Calculations on Si6Ge5Sn (P3m1) with revPBE (remark: doubtful: the gap is so narrow that the bands may be inverted) yield an electron band mass of 0.29 mₑ.

Calculations on PCl3 (phosphorus(III) chloride) (R-3) (at p = 1 GPa) with r2SCAN+D3(BJ) (remark: doubtful) yield an electron band mass of 1.64 mₑ.

Calculations on Zr2SnSiO8 (Pmmm) with DFT (PBEsol) yield an electron band mass of 0.50 mₑ.

With DFT-LDA, we obtain for MnS (R-3m) (+3.6% biaxial strain in the (0001) plane, other dimensions held) (remark: doubtful) an electron band mass of 0.90 mₑ.

Calculations on KLi2F3 (Immm) (at p = 4.5 GPa) with PBE+D4 yield an electron band mass of 0.66 mₑ.

With r2SCAN meta-GGA, we obtain for CsNaF2 (R-3m) (ε_biax = +1.5% in the (0001) plane) an electron band mass of 0.45 mₑ.

With DFT (PBE), we obtain for dolomite-type MgCdC2O6 (+5.4% shear, axes [1-100] and [0001]) an electron band mass of 0.89 mₑ.

Calculations on AlB4N5 (Fmm2) with PBE+D3(BJ) yield an electron band mass of 0.79 mₑ.

Calculations on Al5PAs4 (R3m) (ε_biax = +1% in the (0001) plane) with RPBE yield an electron band mass of 0.33 mₑ.

With SCAN, we obtain for AlBN2 (R3m) (+1% uniaxial strain along [0001], other dimensions held) an electron band mass of 0.42 mₑ.

With LAK, we obtain for SnSiO4 (P2) (-4.5% uniaxial strain along [010], other dimensions held) an electron band mass of 0.45 mₑ.

Calculations on BaSrHf2O6 (P4/mmm) with DFT (PBEsol) yield an electron band mass of 0.46 mₑ.

Calculations on MgHg3S3Se (Pm) with DFT (PBE) (remark: doubtful: the gap is so narrow that the bands may be inverted) yield an electron band mass of 0.04 mₑ.

With DFT (PBE), we obtain for a sheet of Bi4S3Te3 (uniaxial strain of +3% in the sheet plane, transverse to the shortest primitive vector, no Poisson relaxation) an electron band mass of 0.12 mₑ.

With rev-vdW-DF2, we obtain for WMo2S4Se2 (P3m1) an electron band mass of 0.66 mₑ.

Calculations on Ge2N2O (Cc) with DFT (PBEsol) yield an electron band mass of 0.31 mₑ.

With DFT (PBE), we obtain for TlGa2P3 (I-4m2) an electron band mass of 0.03 mₑ.

With DFT-LDA, we obtain for WMo3S8 (Pmm2) (remark: doubtful) an electron band mass of 0.72 mₑ.

With PBEsol+D3, we obtain for Ga2AlSbAs2 (Imm2) (remark: doubtful: the gap is so narrow that the bands may be inverted) an electron band mass of 0.02 mₑ.

With MS2, we obtain for TiO2 (titanium(IV) oxide) (Fm-3m) (in the unit cell of ZrO2) an electron band mass of 1.11 mₑ. In the lab, unstrained TiO2 (anatase, I41/amd) shows an electron mass of 1 m_e (approximate).

With optB88-vdW, we obtain for Cd3SSe2 (I-4m2) an electron band mass of 0.07 mₑ.

With DFT (PBEsol), we obtain for Sc2NBr3 (Ibam) (at 3 GPa) (remark: doubtful) an electron band mass of 1.58 mₑ.

Calculations on a sheet of Al4TeSeS2 with BLYP (remark: doubtful) yield an electron band mass of 0.43 mₑ.

Calculations on Hf3Si3N8 (R3) with vdW-DF-cx yield an electron band mass of 1.06 mₑ.